Q: What does r2SCAN give for Nd3NiGaS7 in P63, #173?
A: The total magnetization excluding 4f moments is 0.00 μB per formula unit.

Task: estimate the r2SCAN result for PrNiSi2 in Cmcm.
Answer: imaginary part of the dielectric constant due to interband transitions at 0.5 eV 33, imaginary part of the dielectric constant due to interband transitions at 0.75 eV 19, imaginary part of the dielectric constant due to interband transitions at 1 eV 16, imaginary part of the dielectric constant due to interband transitions at 1.25 eV 18, imaginary part of the dielectric constant due to interband transitions at 1.5 eV 19 and imaginary part of the dielectric constant due to interband transitions at 2 eV 18

Q: What does r2SCAN give for BaCu4Sb2 in R-3m, #166?
A: The PDOS(E_F) of barium 5d orbitals per eV per atom of Ba is 0.84, the PDOS(E_F) of copper 3d orbitals per eV per atom of Cu is 0.085, the PDOS(E_F) of antimony 5s orbitals per eV per atom of Sb is 0.011 and the PDOS(E_F) of antimony 5p orbitals per eV per atom of Sb is 0.32.

Task: estimate the r2SCAN shifted to the HSE06 gap result for BaPdNp2S4 in Cmcm, #63.
Answer: index of refraction along a at a wavelength of 589 nm 3.14, index of refraction for b-polarized light (589 nm) 3.00 and c-axis refractive index at 589 nm 3.10

Q: What does r2SCAN + SOC give for BaMg2Hf2O7 in I4/mmm, #139?
A: The magnitude of the valence-band spin splitting is 0.00 meV, the linear-in-k valence-band spin-splitting parameter is 0.00 eV Å, the spin-splitting energy ΔE (CB) is 0.00 meV and the CB spin-splitting coefficient α is 0.00 eV Å.

Task: estimate the r2SCAN result for K5Pb2F13 in C2/m, #12.
Answer: electron effective mass m* 1.20 m0

Q: What does r2SCAN give for CsRb6Au2O in P1, #1?
A: The product of resistivity and electron mean free path along the least favourable axis is 86.7 ×10⁻¹⁶ Ω m².

Q: What does r2SCAN give for V6NiPd in Pm-3, #200?
A: The σ_abs/V for a small spherical nanoparticle in water at λ = 400–700 nm is 11 μm²/μm³ and the σ_abs/V for a small spherical nanoparticle in water at λ = 700–1350 nm is 2.6 μm²/μm³.

Q: What does r2SCAN give for Sc3AsTe2 in C2/c?
A: The n(Sc 3d) per atom summed over filled states is 1.9, the centre of gravity of the occupied Sc 3d states with respect to the Fermi energy is -2.85 eV, the n(As 4s) per atom summed over filled states is 1.6, the centre of gravity of the occupied As 4s states with respect to the Fermi energy is -11.60 eV, the n(As 4p) per atom summed over filled states is 4.1 and the centre of gravity of the occupied As 4p states with respect to the Fermi energy is -3.49 eV.

Task: estimate the HSE06 result for Na3Ni2FeO6 in C2/m, #12.
Answer: maximum magnitude of the atomic-sphere moment μ(Fe) 4.01 Bohr magnetons, maximum magnitude of the atomic-sphere moment μ(Ni) 0.93 Bohr magnetons and maximum magnitude of the atomic-sphere moment μ(O) 0.24 Bohr magnetons

Q: What does r2SCAN give for NbIr3Ga2 in P4/mmm?
A: The average volume per atom is 14.5 A^3/atom.

Q: What does r2SCAN give for La2NiSi in R3m?
A: The wavelength at the reflectance minimum is 560 nm and the dip reflectance is 47 %.

Task: estimate the r2SCAN result for La4CoSnSb in Cmcm, #63.
Answer: n(Sn 5s) per atom summed over filled states 1.4, centre of gravity of the occupied Sn 5s states with respect to the Fermi energy -6.82 eV, n(Sn 5p) per atom summed over filled states 3.2, centre of gravity of the occupied Sn 5p states with respect to the Fermi energy -1.39 eV, n(Sb 5s) per atom summed over filled states 1.6 and centre of gravity of the occupied Sb 5s states with respect to the Fermi energy -9.17 eV

Q: What does r2SCAN+rVV10 give for Ta9NbSeS3 in P4mm?
A: The σ_abs/V for a small spherical nanoparticle in water at λ = 400–700 nm is 15 μm²/μm³ and the σ_abs/V for a small spherical nanoparticle in water at λ = 700–1350 nm is 5.0 μm²/μm³.

Task: estimate the r2SCAN+rVV10 result for Na5AuSb2 in R-3m.
Answer: calculated smallest direct gap including spin–orbit coupling (SOC) 1.04 eV

Task: estimate the r2SCAN+rVV10 result for CaAcPS in R3m, #160.
Answer: in-plane (ab) hole effective mass 1.0 m0 and hole effective mass along the c axis 1.2 m0

Q: What does r2SCAN give for Rb2CdP2O7 in P21/c, #14?
A: The bulk-to-shear modulus ratio is 2.35, the longitudinal sound velocity v_L is 3.93 km s⁻¹, the shear sound velocity is 2.05 km s⁻¹, the average speed of sound is 2.29 km s⁻¹, the Debye temperature T_D is 263 K and the amorphous limit of the lattice thermal conductivity is 0.66 W/(m K).

Q: What does HSE06 give for C30H30Er2N2O16 in P-1, #2 (remark: 4f levels left out)?
A: The calculated minimum direct band gap is 4.42 eV.

Task: estimate the r2SCAN+rVV10 result for CsCaPSe4 in P21/m, #11.
Answer: size of the Ca NMR quadrupolar coupling C_Q 1.47 MHz, max. NQR freq. (Ca) 0.285 MHz, electric field gradient V_zz at P -0.26 ×10²¹ V/m² and asymmetry parameter of the electric field gradient at P 0.87

Q: What does r2SCAN give for Zr6AgAu in I4/mmm?
A: The shortest Zr–Ag bond length is 3.01 Å, the shortest Zr–Au bond length is 3.01 Å and the minimum Zr–Zr interatomic distance is 3.15 Å.

Q: What does HSE06 give for KMnCl3·2H2O in P-1, #2?
A: The maximum magnitude of the atomic-sphere moment μ(Mn) is 4.28 Bohr magnetons.

Q: What does r2SCAN give for MgIrGa in I4mm?
A: The ⟨q_Bader⟩(Mg) is 1.61 e, the ⟨q_Bader⟩(Ir) is -1.67 e and the ⟨q_Bader⟩(Ga) is 0.06 e.

Task: estimate the r2SCAN result for Y3Fe2Ge4 in C2/m, #12 (remark: metallic, and in good metals electrons carry most of the heat).
Answer: bulk-to-shear modulus ratio 1.80, longitudinal sound velocity v_L 4.97 km s⁻¹, shear sound velocity 2.81 km s⁻¹, average speed of sound 3.12 km s⁻¹, Debye temperature T_D 346 K and amorphous limit of the lattice thermal conductivity 0.81 W/(m K)

Task: estimate the r2SCAN result for Ti2Ru in Cmcm, #63.
Answer: formation energy from the elements -0.57 eV atom⁻¹

Task: estimate the r2SCAN shifted to the HSE06 gap result for CuInV4S8 in I-4m2.
Answer: ordinary refractive index at 589 nm 2.76 and c-axis refractive index at 589 nm 3.59

Task: estimate the r2SCAN result for YFe3Ge2 in C2/m, #12.
Answer: Y atomic magnetic moment μ(Y) -0.07 Bohr magnetons

Task: estimate the r2SCAN result for CaCuAu4Zn2 in R-3m.
Answer: Drude plasma energy ħΩ_p 5.94 eV, root-mean-square Fermi velocity 8.63 ×10⁵ m/s, bulk resistivity × electron mean free path 13.0 ×10⁻¹⁶ Ω m², ω_p,min 3.91 eV, largest principal plasma frequency 6.73 eV and electrical resistivity times electron mean free path (ρ·λ) for transport along the best axis 10.3 ×10⁻¹⁶ Ω m²

Q: What does r2SCAN+rVV10 give for ordered Sr3Sb1.5P0.5 in P21/c, #14?
A: The mean Bader basin volume V_Bader of Sr is 23.7 Å3, the mean Bader basin volume V_Bader of Sb is 65.7 Å3 and the mean Bader basin volume V_Bader of P is 46.8 Å3.

Q: What does r2SCAN give for Sr2Ag3Zn4Al in P-4m2?
A: The size of the Al NMR quadrupolar coupling C_Q is 3.81 MHz and the max. NQR freq. (Al) is 1.14 MHz.

Q: What does r2SCAN give for ScZr2Au in P4mm, #99?
A: The abs(m_spin) on Sc (SOC) is 0.24 Bohr magnetons and the spin contribution to the total magnetic moment with SOC is 0.81 μB per formula unit.

Task: estimate the r2SCAN result for SrLaAl4 in F-43m, #216 (remark: metallic, and in good metals electrons carry most of the heat).
Answer: bulk-to-shear modulus ratio 1.38, longitudinal sound velocity v_L 5.43 km s⁻¹, shear sound velocity 3.30 km s⁻¹, average speed of sound 3.64 km s⁻¹, Debye temperature T_D 382 K and amorphous limit of the lattice thermal conductivity 0.83 W/(m K)

Q: What does r2SCAN give for Ti3WC4 in R-3m?
A: The product of resistivity and electron mean free path along the least favourable axis is 16.2 ×10⁻¹⁶ Ω m².